Q: What does r²SCAN give for orthorhombic Zr2Se2S [No. 71]?
A: The absorption cross section per unit volume of a small sphere in water from 400 to 700 nm is 14 μm²/μm³ and the absorption cross section per unit volume of a small sphere in water from 700 to 1350 nm is 18 μm²/μm³.

Task: estimate the r²SCAN result for orthorhombic Ti3BiN [No. 63].
Answer: absorption cross section per unit volume of a small sphere in water from 400 to 700 nm 15 μm²/μm³ and absorption cross section per unit volume of a small sphere in water from 700 to 1350 nm 5.5 μm²/μm³

Q: What does r²SCAN give for BaCu2Ge [Pmmn]?
A: The absorption cross section per unit volume of a small sphere in water from 400 to 700 nm is 20 μm²/μm³ and the absorption cross section per unit volume of a small sphere in water from 700 to 1350 nm is 5.1 μm²/μm³.

Task: estimate the r²SCAN result for Lu6Zn23 [Fm-3m].
Answer: absorption cross section per unit volume of a small sphere in water from 400 to 700 nm 12 μm²/μm³ and absorption cross section per unit volume of a small sphere in water from 700 to 1350 nm 3.4 μm²/μm³

Q: What does r²SCAN give for orthorhombic Na3N [No. 62]?
A: The absorption cross section per unit volume of a small sphere in water from 400 to 700 nm is 18 μm²/μm³ and the absorption cross section per unit volume of a small sphere in water from 700 to 1350 nm is 6.2 μm²/μm³.

Q: What does r²SCAN give for tetragonal Ni5ZnGa2 [No. 139]?
A: The absorption cross section per unit volume of a small sphere in water from 400 to 700 nm is 23 μm²/μm³ and the absorption cross section per unit volume of a small sphere in water from 700 to 1350 nm is 5.6 μm²/μm³.

Q: What does r²SCAN give for Ba2Pd6ZnBi [C2/m]?
A: The absorption cross section per unit volume of a small sphere in water from 400 to 700 nm is 20 μm²/μm³ and the absorption cross section per unit volume of a small sphere in water from 700 to 1350 nm is 5.8 μm²/μm³.

Task: estimate the r²SCAN result for orthorhombic VCoNiRh [No. 47].
Answer: absorption cross section per unit volume of a small sphere in water from 400 to 700 nm 7.1 μm²/μm³ and absorption cross section per unit volume of a small sphere in water from 700 to 1350 nm 2.1 μm²/μm³

Task: estimate the r²SCAN result for orthorhombic Sc5TiPd6 [No. 71].
Answer: absorption cross section per unit volume of a small sphere in water from 400 to 700 nm 27 μm²/μm³ and absorption cross section per unit volume of a small sphere in water from 700 to 1350 nm 6.5 μm²/μm³

Task: estimate the r²SCAN result for BaAuIn2Al [I4mm].
Answer: absorption cross section per unit volume of a small sphere in water from 400 to 700 nm 17 μm²/μm³ and absorption cross section per unit volume of a small sphere in water from 700 to 1350 nm 5.8 μm²/μm³

Task: estimate the r²SCAN result for tetragonal YZn4 [No. 139].
Answer: absorption cross section per unit volume of a small sphere in water from 400 to 700 nm 11 μm²/μm³ and absorption cross section per unit volume of a small sphere in water from 700 to 1350 nm 4.1 μm²/μm³

Task: estimate the r²SCAN result for cubic Hf2MnCo [No. 225].
Answer: absorption cross section per unit volume of a small sphere in water from 400 to 700 nm 11 μm²/μm³ and absorption cross section per unit volume of a small sphere in water from 700 to 1350 nm 4.8 μm²/μm³